Calculated properties

| Crystal | System | Method | Remark | ¹⁷O QCC (C_Q) [MHz] | η (EFG) |
|---|---|---|---|---|---|
| InGaZnO4 (amorphous) | O atom (of a hydroxyl; neighbours Ga at 1.90 Å (which has 4 O), In at 2.32 Å (6 O); H at 0.982 Å; 0.98 Å from the defect) at interstitial H (charge -1; as a hydroxyl; nearest metals Ga at 2.4 Å, Zn at 2.6 Å, In at 2.8 Å, Ga at 3.1 Å and Zn at 3.3 Å) | LAK on r²SCAN geometries | such values missed their lab check; a learned potential made the glass; metals trap two of the electrons, and in HSE06 such forms are almost never as stable as charge +1; includes a lasting rearrangement of the glass | 7.06 | 0.71 |